At the DFT-HSE06 level, hexagonal Ti2GeN in P6_3/mmc shows a lowest optical-branch frequency at the BZ center (negative for an imaginary mode) of 98.20 cm⁻¹. According to DFT-r2SCAN, tetragonal CuScS2 in I-42d has a lowest optical-branch frequency at the BZ center (negative for an imaginary mode) of 65.37 cm⁻¹. According to HSEsol, tetragonal W2SiP in P4mm has a lowest optical-branch frequency at the BZ center (negative for an imaginary mode) of 165.8 cm⁻¹. At the DFT-PBEsol level, monoclinic Ba4PtP in P2/m (-1% biaxial strain in the (010) plane) shows a lowest optical-branch frequency at the BZ center (negative for an imaginary mode) of 44.85 cm⁻¹.